First-principles data

Within DFT (r2SCAN), Bi2MnRhO8 (space group Cmmm) is found to have a sizes of spin moments (with spin-orbit coupling, Mn) of 2.73 μB. Within hybrid DFT (HSE06), LiGaUBr6 (space group P-31c) is found to have a computed band gap of 2.32 eV. Within hybrid DFT (HSE06), C9H11ClN6O2 (space group P21) is found to have a computed least direct gap of 3.55 eV and a computed band gap with spin-orbit coupling of 3.52 eV. CaLaMg (space group P4/nmm) was studied in DFT (r2SCAN), where its nearest neighbours (Ca–Mg) equals 3.43 Å and its nearest neighbours (La–Mg) equals 3.44 Å. Within r2SCAN+rVV10, Rb3Sc2US6 (space group C2/m) is found to have a mean Bader charge (Rb) of 0.79 e, a mean Bader charge (Sc) of 1.87 e, a mean Bader charge (U) of 1.97 e and a mean Bader charge (S) of -1.35 e. Ce2OCl3 (space group C2/m) was studied in r2SCAN+U, where its electrons per atom (filled shells, Cl 3p) equals 5.4 and its band centre from the valence band top (filled shells, Cl 3p) equals -5.24 eV. Within DFT (r2SCAN), La2MgAu3Al4 (space group P-4m2) is found to have an absorption of a small sphere in water (400 to 700 nm) of 19 μm²/μm³ and an absorption of a small sphere in water (700 to 1350 nm) of 7.7 μm²/μm³. Li2Mn2As2H (space group I4/mmm) was studied in DFT (r2SCAN), where its energy of formation equals -0.55 eV per atom. CsNpCl6 (space group R-3m) was studied in r2SCAN+U, where its volume equals 33.6 Å³ per atom. Rb3K3MgCl8 (space group R-3m) was studied in r2SCAN+rVV10, where its quadrupole coupling size (K) equals 2.42 MHz, its highest NQR line (K) equals 1.26 MHz, its field gradient Vzz (Mg) equals 0.056 ×10²¹ V/m², its field gradient's asymmetry (Mg) equals 0.00, its quadrupole coupling size (Mg) equals 0.268 MHz and its highest NQR line (Mg) equals 0.080 MHz. Ag3Fe(CN)6 (space group P-31m) was studied in r2SCAN + SOC, where its orbital moments (spins along [1 0 0.05], Ag) equals 0.002 μB, its orbital moments (spins along [1 0 0.05], Fe) equals 0.002 μB, its orbital moments (spins along [120], Ag) equals 0.004 μB and its orbital moments (spins along [120], Fe) equals 0.032 μB. Ba8As5I (space group I-4) was studied in r2SCAN+rVV10, where its field gradient Vzz (I) equals 3.04 ×10²¹ V/m², its field gradient's asymmetry (I) equals 0.00, its quadrupole coupling size (I) equals 50.5 MHz and its highest NQR line (I) equals 15.2 MHz. Ca2RhGa2 (space group C2/m) was studied in DFT (r2SCAN), where its energy of formation equals -0.65 eV per atom. Within DFT (r2SCAN), PdCu3Zn6 (space group P21/m) is found to have a mean Bader basin volume (Pd) of 17.1 Å³, a mean Bader basin volume (Cu) of 12.9 Å³ and a mean Bader basin volume (Zn) of 12.5 Å³. C14H18Cl2N2Pt (space group P21/c) was studied in r2SCAN+rVV10, where its mean Bader charge (N) equals -1.28 e, its mean Bader charge (H) equals 0.06 e, its mean Bader charge (Pt) equals 0.69 e, its mean Bader charge (C) equals 0.13 e and its mean Bader charge (Cl) equals -0.54 e. Y2Ag2USe6 (space group P-1) was studied in r2SCAN+rVV10, where its field gradient Vzz (Ag) equals -7.59 ×10²¹ V/m², its field gradient's asymmetry (Ag) equals 0.71, its field gradient Vzz (Y) equals 2.05 ×10²¹ V/m² and its field gradient's asymmetry (Y) equals 0.46.